Computed values

gas-phase reaction Si(CH3)2(N(CH3)2)2 + Si(CH3)(OSiH3)3 → Si(CH3)3(N(CH3)2) + Si(OSiH3)3(N(CH3)2), second reactant: a molecular model of a methyl; surface modeled: a low-k organosilicate by transition-state theory with Eckart tunneling on PBE0-D3(BJ)//ωB97X-D3(BJ) (remark: not checked against measurements) -> log₁₀ of the second-order rate constant (cm³ molecule⁻¹ s⁻¹) in the infinite-pressure limit at 100 °C -51.7, log₁₀ of the second-order rate constant (cm³ molecule⁻¹ s⁻¹) in the infinite-pressure limit at 200 °C -44.7, log₁₀ of the second-order rate constant (cm³ molecule⁻¹ s⁻¹) in the infinite-pressure limit at 300 °C -40.1, log₁₀ of the second-order rate constant (cm³ molecule⁻¹ s⁻¹) in the infinite-pressure limit at 400 °C -36.8
CH3C(CH2)OH on Al/Co-terminated CoAl(110) by optB88-vdW//rev-vdW-DF2 (remark: the same calculation in rev-vdW-DF2 missed its lab check on binding energies) -> free energy of adsorption with harmonic vibrational contributions at 200 °C and 10 Pa -0.08 eV, free energy of adsorption with harmonic vibrational contributions at 300 °C and 10 Pa 0.22 eV, free energy of adsorption with harmonic vibrational contributions at 400 °C and 10 Pa 0.50 eV
overlayer of F atoms on the mixed Mo/Si termination of tetragonal MoSi2(110), slab area 1.25 × 10⁻¹⁴ cm² per cell by optB88-vdW//rev-vdW-DF2 (remark: not checked against measurements; the surface itself rearranges; at best metastable in rev-vdW-DF2) -> average formation energy per adsorbed species at 11.2 per square nanometre, relative to F2 in the gas phase -3.56 eV, average formation energy per adsorbed species at 13.6 per square nanometre, relative to F2 in the gas phase -3.45 eV
amorphous In-Ga-Zn oxide (In:Ga:Zn = 1:3:2), H atom (neighbours Zn at 1.66 Å (which has 3 O), Zn at 1.67 Å (3 O); nearest O at 2.57 and 2.63 Å) at interstitial H (charge -1; as H on metal; nearest metals Zn at 1.7 Å, Zn at 1.7 Å, Ga at 2.8 Å, Ga at 3.0 Å and Ga at 3.4 Å) by LAK on r2SCAN geometries (remark: such values missed their lab check, which had only other elements; a learned potential made the glass; usually not the lowest form at this charge) -> C_Q(²H) 0.076 MHz, electric field gradient asymmetry parameter 0.19
dimerized Si(100) slab (2×1 reconstruction, one terminal H per dimer atom), band of the C-H stretch of CH2 bonded to C and N (the lower in wavenumber of 2 such; 2 modes per cell) at the reacting site after the step Si-H* + Hf(NEtMe)4 → Si-Hf(NEtMe)3* + HNEtMe, computational cell 1.2 nm² in area by r2SCAN+rVV10 (remark: the product may have lower forms) -> intensity-weighted band centre (harmonic) 2943 cm^-1, anharmonic frequency (Morse estimate) 2806 cm^-1, harmonic frequency of the deuterated isotopologue (D replacing H) 2147 cm^-1
a-In–Ga–Zn–O with cation ratio In:Ga:Zn = 4:2:3, In atom (bonded to 5 O at 2.10 to 2.27 Å), quenched sample no. 1, free of defects by LAK on r2SCAN geometries (remark: such values missed their lab check, which had only other elements; a learned potential made the glass) -> QCC C_Q for In-115 -155 MHz
the reactant complex of the gas-phase ligand exchange WCl5 + SiH(CH3)3 → WHCl4 + SiCl(CH3)3, doublet by ωB97X-D3(BJ) -> d(W–Cl) for the bond broken by the reaction 2.30 Å, W-Cl Mayer bond order (bond broken by the reaction) 1.08, d(Si–H) for the bond broken by the reaction 1.52 Å, Si-H Mayer bond order (bond broken by the reaction) 0.53, r(W–H) for the bond made in the reaction 1.90 Å, Mayer bond order of the W–H bond formed in the reaction 0.33
gaseous Al(OH)2, name: dihydroxoaluminium by ωB97X-D3(BJ) -> Hirshfeld partial charge on aluminum 0.48 e, charge on each hydroxyl ligand (Hirshfeld) -0.24 e, Al Hirshfeld spin population 0.82, Hirshfeld spin per OH ligand 0.09
gas-phase reaction [HfMe4]2 → 2 HfMe4 by ωB97M-V//PBE0-D3(BJ) (remark: not checked against measurements) -> 298 K dissociation enthalpy 40.4 kJ mol⁻¹, ΔrG (298 K, 1 bar) -20 kJ mol⁻¹, ΔrG (500 K, 1 bar) -60 kJ mol⁻¹, ΔrG (700 K, 1 bar) -98 kJ mol⁻¹
near-interface O vacancy in Al2O3/Al0.25Ga0.75N(0001), N-face (000-1) Al0.25Ga0.75N/a-Al2O3 interface 2, site 1.1 Å into the Al2O3, bonded to 3 Al by TASK (remark: one site in one model; a nearby site is lower; a lower state of another sort isn't counted; the defect moves or rebonds away from this site; a lower structure may be missing; the same calculation in HSE06 missed its lab check) -> U_eff = E(q+1) + E(q−1) − 2E(q) at q = +1 -0.06 eV
rutile-type TiO2 with 1 substitutional Sr on the Ti sublattice and 2 interstitial H per 8-formula-unit cell, lowest-energy config. found, zero-stress cell, s.g. Cm, ideal-rutile axes a ≤ b, monodomain, const. strain, 0 K by DFT (LDA) (remark: the same calculation in r2SCAN+rVV10 missed its lab check; the rutile cell is partly reconstructed; functionals disagree on how polar it is; one mode may be slightly unstable; undoped rutile TiO2 comes out much too soft) -> isotropic average of the static dielectric tensor 48.1, static κ along the a axis 44.2, static εr along b 55.5, εc(0) 44.7
hydroxylated monoclinic ZrO2 (-111) surface with a bridging OH density of 4.5 nm⁻², reaction MoO2Br2 → MoO2Br* + Br*, 1.33 nm² of surface per supercell by optB88-vdW//r2SCAN+rVV10 (remark: r2SCAN+rVV10 missed its lab check on barriers; an approximate top, which may be no true saddle; an unconfirmed saddle) -> ΔETS (vs. separated reactants) -2.32 eV
CaRh6As4 (space group P-6m2), structure optimized with r2SCAN by PBEsol + Boltzmann transport with a constant mean free path (remark: not checked against measurements) -> three-axis average of the transverse orbital MR at a field-mean free path product of 100 T nm 1.4 %, three-axis average of the transverse orbital MR at a field-mean free path product of 1000 T nm 42 %, longitudinal orbital magnetoresistance Δρ/ρ at Bℓ = 100 T nm, averaged over three axes 0.85 %, longitudinal orbital magnetoresistance Δρ/ρ at Bℓ = 1000 T nm, averaged over three axes 17 %
amorphous Ga2O3, O atom (bonded to 3 Ga; 3.14 Å from the defect) at interstitial H (charge -1; as a hydroxyl; nearest metals Ga at 2.5 Å, Ga at 2.5 Å, Ga at 2.6 Å, Ga at 2.7 Å and Ga at 2.7 Å) by HSE06 on r2SCAN geometries (remark: such values missed their lab check; a learned potential made the glass; metals trap two of the electrons, and in HSE06 such forms are almost never as stable as charge +1; includes a lasting rearrangement of the glass) -> ¹⁷O quadrupole coupling constant (C_Q) 4.34 MHz
adsorbed HCl on W(110) by detailed balance with unit sticking on optB88-vdW//rev-vdW-DF2 (remark: the same calculation in rev-vdW-DF2 missed its lab check on binding energies) -> log10 of the thermal desorption rate constant k_des in s⁻¹ at 200 °C 10.8, log10 of the thermal desorption rate constant k_des in s⁻¹ at 300 °C 11.3, log10 of the thermal desorption rate constant k_des in s⁻¹ at 400 °C 11.7
amorphous TiO2 with 4.1 OH per nm², reaction C2H5O* + H2 → EtOH + H* at a full inhibitor layer of ethanol (bound by EtOH + OH* → C2H5O* + H2O; 4.1 per nm²), 1.46 nm² cell by r2SCAN+rVV10 (remark: one patch of a glass that a learned potential made) -> d_H-Ti (new bond, product state) 1.74 Å
F adsorbed on clean diamond C(100)-2×1 with unbuckled dimers, 15.8 atoms/nm², reaction F(g) → F(surface), periodic surface cell, 1.01 nm² in area by r2SCAN+rVV10 (remark: this method missed its lab check on metals; r2SCAN+rVV10's magnetism here may be an artefact) -> mean energy change of the reaction on going from zero to this coverage -4.68 eV
reaction Al(CH3)3* → Al(CH3)2* + CH3* on Al/Ni-terminated NiAl(110) precovered with 8.5 CO per nm², slab area 0.94 × 10⁻¹⁴ cm² per cell by RPBE//rev-vdW-DF2 (remark: it may split as it lands; the barrier may be far too high, as the top wasn't joined to the reactant; no saddle, as the path falls straight to the products; the reactant is unbound in this method, so this means little) -> E_max(proposed path) − E(adsorbed reactant) 1.33 eV
ferroelectric orthorhombic hafnium oxide, silicon-for-hafnium substitution (Si(Hf)), charge +1, spin 1/2, about C1 symmetry, nucleus: Hf with 7 O at 2.00 to 2.72 Å, 2.72 Å from the atom with the most spin by PBEsol on HSE06 geometries (remark: the electron may be partly the host's own; the isotropic part lacks core polarization) -> A_iso(¹⁷⁷Hf) -4.60 MHz, axial part (A∥ − A_iso)/2 of the ¹⁷⁷Hf hyperfine tensor 0.20 MHz
IrH(CO)4···SiH2 reactant complex on the gas-phase insertion pathway to Ir(SiH3)(CO)4, spin singlet by PBE0-D3(BJ)//ωB97X-D3(BJ) (remark: not checked against measurements) -> 298 K enthalpy referenced to the isolated reactants -70.3 kJ mol⁻¹
amorphous Si3N4 with surface densities of 4.3 NH2 and 4.3 NH per nm², reaction NH2* + BuCCH → C6H9* + NH3 (BuCCH = 1-hexyne), 1.16 nm² of surface per supercell by ωB97M-V//r2SCAN+rVV10 (remark: not checked against measurements; its edge-sharing tetrahedra may be unusually reactive; one patch of a glass that a learned potential made; the slab has a lower form) -> ΔE, separated reactants → adsorbed products -0.33 eV, reaction energy from the separated reactants to the separated products 0.03 eV, by-product desorption energy 0.36 eV
2H-MoSe2 (space group P63/mmc), Hf on Mo's site by r2SCAN+rVV10 with HSE06 band edges (remark: spin-orbit coupling matters here, and is left out; less sure for a partly filled d or f shell) -> transition level ε(-/2-) measured from the VBM 0.72 eV, transition level ε(-/2-) measured down from the CBM 0.67 eV
α-cristobalite SiO2(101) with 4.9 single silanols per nm², Hf atom (in C8H12HfNO2; bonded to N, 2 O and 5 C, and to O of the surface) of the adsorbed product of the step O-Hf(C5H5)(NMe2)2* + HCOOH → O-Hf(C5H5)(NMe2)(O2CH)* + HNMe2 (earlier: HfCp(NMe2)3 binds at O-H and loses NMe2 as HNMe2), coverage 0.61 per nm² by HSE06 ΔSCF on r2SCAN+rVV10 geometries (remark: not checked against measurements; the product may have lower forms; less sure for a transition metal in a compound) -> Hf 4f7/2 CLS (reference: Hf coordinated to 3 N and 5 C in a free CpHf(NMe2)3 molecule) 1.23 eV
an isolated pair of neutral K and Ga atoms, lowest electronic state found, relative to the separate atoms by scalar-relativistic LDA (remark: not checked against measurements) -> interatomic potential energy U(r) at r = 1.1 Å 62.35 eV, interatomic potential energy U(r) at r = 1.2 Å 41.76 eV, interatomic potential energy U(r) at r = 1.3 Å 28.13 eV, interatomic potential energy U(r) at r = 1.4 Å 19.14 eV, interatomic potential energy U(r) at r = 1.5 Å 13.16 eV, interatomic potential energy U(r) at r = 1.6 Å 9.140 eV